Computed values

* Al₆Re (#63), 0.2 at.% excess Al: r2SCAN + dilute-defect thermodynamics (remark: this method missed its lab check on diffusion in compounds) effective Arrhenius activation energy at 300 °C for vacancy-mechanism diffusion along [010] via V_Al, vacancy formation included 2.13 eV, sum of effective formation and migration energies for Al interstitial diffusion along b at 300 °C 1.76 eV